Calculations on HgMg₅O₆ (P2/m, #10) with M06 yield a computed minimum direct band gap of 4.089 eV.